{"formula": "Ni6RuZn", "sg": "Fm-3m, No. 225", "xc": "r2SCAN", "net magnetic moment μ [μB/atom]": 0.66}